Compound & Symmetry & System & Theory & Result \\
\hline
Sr$_4$NiTaO$_8$ & P4/nmm & - & r²SCAN+U & volume 13.8 Å³/atom \\
ScAuGe & P6$_3$mc & - & DFT (PBE) & net moment 0.00 μB/atom \\
ReMn3C & P4/mmm & - & DFT (r2SCAN) & density 9.46 g/cm³; energy above competing phases 29 meV/atom; cohesive energy 5.01 eV/atom; states at Fermi level 0.39 per eV per atom \\
Zr$_2$Mn$_3$Co$_3$Ir$_2$ & R3m & - & DFT (r2SCAN) & net moment 1.46 μB/atom \\
ScRe$_2$O$_6$ & P2$_1$/c & - & DFT (r2SCAN) & volume 11.1 Å³/atom \\
Te$_2$Se & C2 & - & hybrid DFT (HSE06) & theoretical band gap 0.87 eV \\
Ba$_3$Pb$_2$O$_7$ & I4/mmm & - & DFT (r2SCAN) & shear modulus 56 GPa; Young's modulus 143 GPa \\
ZrGeTe4 & Cmc21 & - & DFT (PBE) & density 5.80 g/cm³; energy above competing phases -22 meV/atom; cohesive energy 3.79 eV/atom \\
TiMn$_3$Co$_4$ & Im$\bar{3}$m & transition: Curie & PBE force theorem, mean field & mean-field Curie temperature by the force theorem 1333 K \\
TlCu3S2 & P-3m1 & - & hybrid DFT (HSE06) & volume 24.7 Å³/atom \\
K$_4$NbSb$_3$O$_{12}$ & R$\bar{3}$m & compare: mixture & DFT (LDA) & theoretical band gap in LDA 2.45 eV \\
CrTcF$_6$ & P4/m & - & r²SCAN+U & theoretical least direct gap 0.71 eV \\
Hf$_2$VCo$_4$NiB$_2$ & P4/mbm & - & DFT (r2SCAN) & volume 11.5 Å³/atom \\
IrAsBr & P$\bar{3}$m1 & - & r²SCAN+D4 & net moment 0.00 μB/atom \\
AgSn$_2$SbTe$_4$ & R$\bar{3}$m & - & DFT (r2SCAN) & theoretical least direct gap 0.13 eV \\
As$_4$Te$_2$S$_3$ & P2$_1$/m & - & r²SCAN+D4 & volume 29.0 Å³/atom \\
trigonal Co$_{2}$HNaO$_{4}$ & P$\bar{3}$m1, trigonal & non-spin-polarized & DFT (r2SCAN) & volume 8.4 Å³/atom \\
CsAtF & I4/mmm & - & hybrid DFT (HSE06) & theoretical band gap 2.15 eV \\
CrRhF6 & R-3 & - & DFT (PBE) & density 4.52 g/cm³; energy above competing phases 15 meV/atom; cohesive energy 4.17 eV/atom \\
RbMnF$_4$ & P2$_1$/c & - & r²SCAN+U & density 3.87 g/cm³; energy above competing phases 10 meV/atom \\
LiTi$_2$B$_6$ & P6/mmm & - & DFT (PBE) & shear modulus 199 GPa; Young's modulus 452 GPa \\
K3MnF6 & P21/c & - & r²SCAN+U & energy of formation -2.99 eV/atom \\
B$_3$SeS$_4$ & P1 & - & HSE06+D3 & energy of formation -0.39 eV/atom \\
CdInAlTe$_4$ & I$\bar{4}$ & - & hybrid DFT (HSE06) & energy of formation -0.56 eV/atom \\
CaThN$_2$ & I4$_1$/amd & - & hybrid DFT (HSE06) & theoretical band gap 1.88 eV \\
WAl$_4$ & Cm & - & DFT (r2SCAN) & net moment 0.00 μB/atom \\
KOsO$_3$ & R$\bar{3}$ & - & r²SCAN+rVV10 & largest atomic moment 1.14 μB; magnetisation 0.00 T; lead of parallel spins over the best other order -195.9 meV per magnetic atom \\
V$_2$Os & I4/mmm & - & r²SCAN+rVV10 & volume 13.2 Å³/atom \\
YPdSn & P$\bar{6}$2m & - & DFT (r2SCAN) & net moment 0.00 μB/atom \\
Fe$_2$SbSe$_4$Cl & C2/c & - & r²SCAN+rVV10 & net moment 0.00 μB/atom \\
LiBiCl$_4$ & I4$_1$/a & - & DFT (r2SCAN) & bulk modulus 40 GPa \\
KNb2Se4 & Pmm2 & - & r²SCAN+rVV10 & theoretical band gap 0.00 eV \\